Compound	Symmetry	Case	Method	Remark	Result
a-InZnO (In:Zn = 1:2)	-	In atom (bonded to 5 O; 3.45 Å from the defect) at interstitial H (charge -1; as H on metal; nearest metals Zn at 1.6 Å, Zn at 1.8 Å, Zn at 2.3 Å, Zn at 3.1 Å and In at 3.3 Å)	HSE06 on r2SCAN geometries	such values missed their lab check, which had only other elements; a learned potential made the glass; usually not the lowest form at this charge; includes a lasting rearrangement of the glass	quadrupole coupling C_Q of ¹¹⁵In 268 MHz
gas-phase ion-pair process e⁻ + La(SH)2 → La(SH)⁺ + SH⁻ + e⁻	-	-	CCSD(T)//ωB97X-D3(BJ)	not checked against measurements	thermochemical threshold energy at 0 K 7.18 eV
a-InGaZnO4 at a low density of 4.75 g/cm³	-	O atom (bonded to 2 Ga and 2 Zn; 2.83 Å from the defect) at an O vacancy holding two H (charge 0; as two H on metals; the missing O was bonded to 1 In, 1 Ga and 1 Zn; nearest metals Ga at 2.0 Å, Zn at 2.2 Å, In at 2.2 Å, Ga at 3.0 Å and Zn at 3.7 Å)	r2SCAN	not checked against measurements; a learned potential made the glass; with the core hole its sign may differ	initial-state O 1s binding-energy shift (relative to its element's mean in the defect-free film) 0.15 eV; initial-state O 1s binding-energy shift (relative to the same atom without the defect) 0.08 eV
reaction Ru(tmm)(CO)3(g) + 6 AlH3(N(CH3)3)(g) → RuAl6(s) + CH3C(CH2)CH3(g) + 6 N(CH3)3(g) + 3 CO(g) + 8 H2(g)	-	tmm: trimethylenemethane	rev-vdW-DF2	this method missed its lab check, putting depositions too far uphill	electronic reaction energy -0.83 eV; reaction free energy with each gas at 1 bar (200 °C) -7.78 eV; reaction free energy with each gas at 1 bar (300 °C) -9.16 eV; reaction free energy with each gas at 1 bar (400 °C) -10.54 eV
otherwise H-passivated Si(001)-(2×1) surface	-	band of the antisymmetric deformation of SiH3 bonded to Si (mixed with the antisymmetric deformation of SiH3 bonded to Ge; 2 modes per cell) at the reacting site after the step Si2H6(g) → SiH3* + SiH3* (at neighbouring atoms of two dimers in one row (bare Si and bare Ge)), cell area 2.4 nm²	r2SCAN+rVV10	not checked against measurements; this method's intensities are noisy on Si and Ge, and weak ones by twofold or more; the product may have lower forms	infrared intensity (per cell, field normal to the surface) 2.1 km/mol
C2H4NO2⁻ binding to [Ru(H2O)6]³⁺ in water to give [Ru(C2H4NO2)(H2O)4]²⁺ with release of 2 H2O	-	ligand, in any protonation state: acetohydroxamate	ωB97M-V/C-PCM//B3LYP-D4 with no outer waters	the same calculation in ωB97M-V/SMD missed its lab check	log10 of the binding constant at 25 °C 46.2
reaction TiCl* + H* → Ti* + HCl* on Al-terminated γ-TiAl(110)	-	-	harmonic transition-state theory on r2SCAN+rVV10//rev-vdW-DF2	the same calculation in rev-vdW-DF2 missed its lab check on barriers; the energy of spin polarization is rev-vdW-DF2's; the slab's lower magnetic state isn't used	log10 of the forward rate constant in s⁻¹ (200 °C, per site at unit coverages) -15.4; log10 of the forward rate constant in s⁻¹ (300 °C, per site at unit coverages) -10.3; log10 of the forward rate constant in s⁻¹ (400 °C, per site at unit coverages) -6.8; log10 of the backward rate constant in s⁻¹ (300 °C, per site at unit coverages) 12.8
wurtzite AlN with Sc on 16.7% of the cation sites	-	(0001) film at -2% biaxial strain, one quasi-random Al40Sc8N48 cell, uniform polarization reversal through the layered hexagonal structure	r2SCAN+rVV10	-	spontaneous polarization (half the charge switched along c) 134.5 μC/cm²; mean travel of the anions relative to the cations 1.224 Å; effective charge of an anion over its travel -2.93 e
gaseous Fe(mmp)2	-	mmp: 1-methoxy-2-methyl-2-propoxo	PBE0-D3(BJ)	-	shortest Fe-O distance (centre to ligand) 1.854 Å; longest Fe-O distance (centre to ligand) 2.197 Å; intrinsic atomic orbital charge on the central Fe 1.27 e; Bader charge on the central Fe 1.37 e
Mn5Si3-type Y5Si3	-	crystal structure from r2SCAN	r2SCAN	-	product ρλ of resistivity and mean free path (constant mean free path, along a) 47.2 ×10⁻¹⁶ Ω m²; product ρλ of resistivity and mean free path (constant mean free path, along c) 33.6 ×10⁻¹⁶ Ω m²; product ρλ of resistivity and mean free path (constant mean free path, from the conductivity's mean over directions) 41.6 ×10⁻¹⁶ Ω m²
gas-phase reaction Si(nPr)(OMe)3 + NH3 → Si(nPr)(NH2)(OMe)2 + MeOH	-	-	ωB97M(2)//PBE0-D3(BJ)	not checked against measurements; the barrier from the reactants' complex may be much higher	activation enthalpy at 298 K (one step, from separated reactants) 123.9 kJ/mol
Cu	Fm-3m, #225	Zr substituting for Cu at the unstable stacking fault for 1/2[1-10] slip on (110)	r2SCAN	not checked against measurements; the reference site may not be converged	segregation energy (on the site nearest the fault plane, negative if bound) -0.351 eV
bond scission of adsorbed CH3C(O)CC(CH2)O that gives CH3C(O)CC(CH)O* and H* on iridium (211)	-	-	optB88-vdW//rev-vdW-DF2	not checked against measurements	reaction energy (each species adsorbed separately) -0.16 eV
short-circuited VN/o-HfO2/VN heterostructure (polar Pca2_1 phase, V-terminated electrodes, all layers (111)-oriented)	-	6 cation planes thick, rock-salt VN strained to fit the film, abrupt single-domain model, polarization counted from cubic fluorite, at the interface that the polarization points toward	r2SCAN+rVV10	not checked against measurements; the electrode is strained by up to 7.3%; an electrode reconstructed	areal density of contacts from the film's O to the electrode's V 17.8 per nm²; shortest length of contacts from the film's O to the electrode's V 2.06 Å; mean length of contacts from the film's O to the electrode's V 2.18 Å; areal density of contacts from the film's Hf to the electrode's V 37.9 per nm²; shortest length of contacts from the film's Hf to the electrode's V 2.69 Å; mean length of contacts from the film's Hf to the electrode's V 3.25 Å
gas-phase dissociative electron attachment e⁻ + SH(NEtMe) → SH + NEtMe⁻	-	-	CCSD(T)//ωB97X-D3(BJ)	not checked against measurements	thermochemical threshold energy at 0 K 1.88 eV
reaction MoCp2Cl2* + H* → MoCp2Cl* + HCl* on Mo(110)	-	-	rev-vdW-DF2	this method puts whole depositions too far uphill	reaction energy (each species adsorbed separately) -0.80 eV